Simulation summary

Compound  Symmetry  Case  Functional  Remark  Result
cubic barium metastannate  Pm-3m  Ce on the Ba site (Ce_{Ba}), substituted fraction x = 1/8  DFT (PBEsol)  doubtful  net spin moment of the cell 1.259 μB; largest spin moment on one atom 0.986 μB
(1 0 0)-oriented Ag2S3 surface  Fdd2  12.0 Å thick layer  DFT-LDA  -  electron affinity 4.69 eV
Cr4SnS8  F-43m  (001) surface, 10.0 Å film  HSE06 hybrid DFT  -  net moment 0.92 μB/atom
WIr2Co  Amm2  neutral Co-on-Ir antisite (site 2 of 3), 32-atom cell, from the pure elements  r2SCAN meta-GGA  doubtful  defect formation energy 0.81 eV
chalcopyrite zinc tin diarsenide  -  S on the As site (S_{As}), substituted fraction x = 1/16  DFT (PBEsol)  -  substitution energy -0.11 eV
HfZrBi  I4mm  (110) surface, 7.9 Å film  r2SCAN meta-GGA  -  work function 3.76 eV
Co2PdAu6  C2/m  -  r2SCAN meta-GGA  -  mean distance from Co to its 12 nearest neighbours 2.833 Å
antiferrodistortive strontium titanium trioxide  -  Mn on the Ti site (Mn_{Ti}), substituted fraction x = 1/8  r2SCAN meta-GGA  -  lattice constant a 5.500 Å; lattice constant c 7.795 Å; mean distance from the doped site to its 6 nearest neighbours 1.911 Å; change in volume per atom -1.065 %